First-principles data

[Vashishta (force field)] 6H-silicon carbide, initial structure: P63mc: structural energy difference relative to the P3m1 form = -2.61 meV per atom